Computed values

We ran r2SCAN+rVV10 on trigonal KZn2As2 (space group P-3m1) and found that its density is 4.62 g/cm³, its energy above competing phases is 57 meV/atom, its cohesive energy is 2.48 eV/atom and its states at Fermi level is 0.46 per eV per atom.
We ran r2SCAN+rVV10 on tetragonal Rb2TiOCl4 (space group P4mm) and found that its density is 2.89 g/cm³, its energy above competing phases is 38 meV/atom and its cohesive energy is 4.23 eV/atom.
We ran optB86b-vdW on rhombohedral BiGeTe3 (space group R3m) (no spin) and found that its volume is 31 Å³ per atom.
We ran DFT-r2SCAN on cubic LiHfCu4 (space group F-43m) and found that its share of sunlight that a flat surface absorbs is 33 %, its plasmonic quality −ε1/ε2 at 633 nm is 0.61, its reflectance at 633 nm is 64 %, its transmittance of daylight through a film 10 nm thick is 32 %, its contrast of the reflectance between polarisations at 633 nm is 0 points and its mean ε2 of the transitions between bands from 800 to 2500 nm is 56.5.
When tetragonal Rh2GaAl (space group P4/mmm) is calculated with DFT-r2SCAN, the lowest plasma frequency of any direction is 4.66 eV, the highest plasma frequency of any direction is 5.09 eV, the root-mean-square Fermi velocity is 6.96 10⁵ m/s, the resistivity times mean free path is 16.4 10⁻¹⁶ Ω m², the resistivity times mean free path, along the best axis is 15.6 10⁻¹⁶ Ω m² and the resistivity times mean free path, along the worst axis is 18.3 10⁻¹⁶ Ω m².
We ran DFT-r2SCAN on orthorhombic manganese diphosphide (space group Pnnm) and found that its volume is 14 Å³ per atom.
When monoclinic Si2Cl3F (space group Cm) is calculated with r2SCAN+rVV10, the calculated Kane energy of the transition across the least direct gap is 2.41 eV.
We ran DFT-HSE06 on rhombohedral Cs3BiTeO6 (space group R3m) and found that its volume is 21 Å³ per atom.
We ran r2SCAN+rVV10 on tetragonal NbVO2(PO4)2 (space group P4/n) and found that its change of the mean refractive index with pressure is 17.55 10⁻³ per GPa, its largest stress-optic coefficient is 6.59 per TPa, its largest acousto-optic figure of merit for longitudinal sound is 39.7 10⁻¹⁵ s³/kg and its largest Brillouin figure n⁷p²/ρv is 724.2 10⁻⁹ m² s/kg.
When monoclinic strontium thiocyanate (space group C2/m) is calculated with DD-r2SCANH with spin-orbit coupling, the excess of the least direct gap over the band gap by DD-r2SCANH is 0.11 eV.
We ran DFT-r2SCAN on tetragonal SrCuSn2Ge (space group I4mm) and found that its energy of formation is -0.3 eV per atom.
When monoclinic GeTaN3 (space group C2/m) is calculated with DFT-r2SCAN, the density is 8.49 g/cm³, the energy above competing phases is 89 meV/atom and the cohesive energy is 5.91 eV/atom.
We ran DFT-r2SCAN on cubic Rb2KTlF6 (space group Fm-3m) and found that its energy of formation is -2.6 eV per atom.
We ran r2SCAN+U on rhombohedral Pb2NiMnO6 (space group R3) and found that its volume is 12 Å³ per atom.
When Cs2IrReO8 (space group I-42m) is calculated with DFT-r2SCAN, the net moment is 0.0 μB per atom.
When monoclinic Ni2P3S (space group P2_1) is calculated with DFT-r2SCAN, the energy of formation is -0.4 eV per atom.
When YTl2 (space group P6/mmm) is calculated with DFT-r2SCAN, the volume is 27 Å³ per atom.
When orthorhombic K2ZnO2 (space group Ibam) is calculated with DFT-r2SCAN (remark: with a line 88% as strong at 249 cm⁻¹), the frequency of the strongest Raman line is 334 cm⁻¹.
We ran rev-vdW-DF2 on rhombohedral Y2OsBr2 (space group R-3m) and found that its density is 6.44 g/cm³, its energy above competing phases is 252 meV/atom and its states at Fermi level is 0.37 per eV per atom.
We ran optB86b-vdW on tetragonal SrSbI (space group P4/nmm) and found that its net moment is 0.0 μB per atom.
When NaLuOsH6 (space group F-43m) is calculated with DFT-HSE06, the calculated band gap is 4.2 eV.
We ran DFT-PBE on cubic MgPd2Sn (space group Fm-3m) and found that its energy of formation is -0.7 eV per atom.
We ran DD-r2SCANH with spin-orbit coupling on cubic zinc telluride (space group F-43m) and found that its excess of the least direct gap over the band gap by DD-r2SCANH is 0.00 eV.
We ran anisotropic Eliashberg theory in PBEsol on tetragonal Hf2Cu (space group I4/mcm) and found that its superconducting temperature by anisotropic Eliashberg theory is 8.2 K.
When tetragonal CsAgBrCl (space group P4/nmm) is calculated with r2SCAN+rVV10, the density is 4.47 g/cm³, the energy above competing phases is 16 meV/atom and the cohesive energy is 3.06 eV/atom.
We ran DFT-r2SCAN on tetragonal lithium monosilicide (space group I4_1/a) and found that its net moment is 0.0 μB per atom.
We ran r2SCAN with spin-orbit coupling on rhombohedral CuZnTeI (space group R3m) and found that its Rashba coefficient of the conduction edge in r2SCAN is 0.20 eV Å, its share of the conduction edge's spins on one axis in r2SCAN is 50 % and its valley splitting of the valence edge in r2SCAN is 0.000 meV.
We ran perturbation theory for the dielectric response (r2SCAN) on trigonal Na2PbS2 (space group P-3m1) and found that its electronic permittivity behind the polarons is 5.75.
When monoclinic RbKSn4 (space group Cm) is calculated with DFT-r2SCAN, the calculated band gap is 0.0 eV.
We ran r2SCAN+rVV10 on trigonal Sr2LaP2 (space group P-3m1) and found that its energy of formation is -1.3 eV per atom.
We ran DFT-HSE06 on WMo2Se4S2 (space group P3m1) and found that its calculated band gap is 1.1 eV.
We ran DFT-r2SCAN on hexagonal Mg2InB2 (space group P6_3/mmc) and found that its least plasma energy over polarisations is 3.88 eV, its share of sunlight that a flat surface absorbs is 24 %, its plasmonic quality −ε1/ε2 at 633 nm is 1.14, its reflectance at 633 nm is 69 % and its transmittance of daylight through a film 10 nm thick is 37 %.